Simulation summary

* In-Ga-Zn oxide (amorphous, 1:3:6 metal atomic ratio), O atom (bonded to 3 Zn at 1.85 to 1.94 Å), defect-free, melt-quenched sample 3: r²SCAN (remark: such values missed their lab check; a learned potential made the glass) C_Q(¹⁷O) 4.72 MHz, EFG asymmetry parameter η 0.29